Calculated properties

Crystal, Space group, System, Method, Magnetic moment [μB per atom]
CoPt₂Cu, R3m, "(112̄0) facet, 6.7 Å slab", DFT (PBEsol), 0.6
CeCuOTe, P4/nmm, "(100) surface, 4.0 Å film", HSEsol, 0.2